Calculated properties

formula  space group  functional  mean Bader atomic volume of hafnium [Å³]  mean Bader atomic volume of rhodium [Å³]  mean Bader atomic volume of gold [Å³]
Hf3Rh2Au3  P-62m  DFT (r2SCAN)  13.0  19.3  22.2